[r2SCAN meta-GGA] Zn2CdTe3 (Cmc21): CBM effective mass = 0.11 m_e
[r2SCAN meta-GGA] KHBr₂ (C2/c): CBM effective mass = 0.41 m_e
[DFT (PBEsol)] Tl₂K₂Rb₃CsTe₄ (Pm): CBM effective mass = 0.64 m_e
[r²SCAN+D3(BJ)] ScLiCl₄ (P2/m) (remark: doubtful): CBM effective mass = 1.48 m_e
[DFT (PBEsol)] AlK₂LiCl₆ (Fm3̄m): CBM effective mass = 0.54 m_e
[DFT (PBEsol)] Ag2PbSnCl6 (R3): CBM effective mass = 0.94 m_e
[HISS] CoCsO₂ (P4/nmm) (remark: not the ground state): CBM effective mass = 1.27 m_e
[DFT (PBEsol)] BiLaNa₂S₄ (P2/m) (remark: doubtful): CBM effective mass = 0.39 m_e
[mBJ] TiZrBa₂N₄ (I4̄) (remark: doubtful): CBM effective mass = 1.52 m_e
[r2SCAN meta-GGA] Rh₂Zn₂InScO₈ (C2/m): CBM effective mass = 0.55 m_e
[DFT (PBEsol)] Ca₂Sr₃BaS₆ (Cm) (remark: doubtful): CBM effective mass = 0.41 m_e
[r2SCAN meta-GGA] Rb₂CN₂ (C2/m): CBM effective mass = 0.60 m_e
[r2SCAN meta-GGA] MgCd₅S₄Te₂ (Pmm2): CBM effective mass = 0.15 m_e
[r2SCAN meta-GGA] SnCaAu₂S₃Te (Cm): CBM effective mass = 0.34 m_e
[r2SCAN meta-GGA] Na2NbO3F (I4mm) (remark: doubtful): CBM effective mass = 0.46 m_e
[LDA (VWN)] FeMg₂H₆ (Fm3̄m), pressurized to 20 GPa: CBM effective mass = 0.88 m_e
[r2SCAN meta-GGA] CsY2TlS4 (P-6m2): CBM effective mass = 0.78 m_e
[r2SCAN meta-GGA] SrCO₃ (R3m): CBM effective mass = 0.88 m_e
[r²SCAN+D3(BJ)-ATM] In₃ScSr₂O₈ (Cm): CBM effective mass = 0.36 m_e
[rev-vdW-DF2] CaAs2S4 (R-3m): CBM effective mass = 0.26 m_e
[r²SCAN+rVV10] ThMgI₂Br₄ (C2/m) (remark: doubtful): CBM effective mass = 4.16 m_e
[TASK] GaInS₂ (C2/c): CBM effective mass = 0.30 m_e
[MS1] KN₃ (R3̄m): CBM effective mass = 1.03 m_e
[vdW-DF-cx] NaK₂H₂F (Cmcm): CBM effective mass = 0.92 m_e